Simulation summary

r2SCAN predicts that monoclinic K3NaC4N4 (space group Pm) (remark: doubtful: the cell and its end members may not have kept one structure) has an energy of mixing ΔE_mix (reference states: KCN and NaCN, both in space group Pnma) of 5.036 meV atom⁻¹.